First-principles data

## fcc Ir [Fm-3m], (0 0 1) facet, 9.7 Å thick film
PET-MAD-S 1.6 (machine-learned potential) results
surface energy γ: 3.0 J/m2

## Mg2PtSi [P63/mmc], (10-10) surface, 3.7 Å film
LDA results
surface energy γ: 1.5 J/m2